First-principles data

| formula | space group | method | remark | enthalpy of mixing ΔH_mix from the Ama2 end members TiBr2I and TiBr2Cl [meV per atom] |
|---|---|---|---|---|
| Ti2Br4ICl | Pm, No. 6 | PET-OMat-S (machine-learned potential) | doubtful: it includes the strain energy of another functional's geometry | 3.253 |